Simulation summary

When the (001) surface of Sr4V3O10 [I4/mmm] is calculated with r2SCAN meta-GGA, the work function is 1.86 eV.

We ran r2SCAN meta-GGA on Ag$_8$PdGa$_7$O$_{16}$ (001) [C2/m, monoclinic] and found that its surface energy is 1.38 J/m2.

We ran r2SCAN meta-GGA on YNbN$_2$ [R$\bar{3}$m, rhombohedral] and found that its volume is 12.3 Å³/atom.

We ran r2SCAN+rVV10 on ZnGaAsS (100) [Pmm2, orthorhombic] (remark: from the mean of two faces 0.7 eV apart) and found that its semilocal ionisation energy is 5.11 eV and its semilocal electron affinity is 4.41 eV.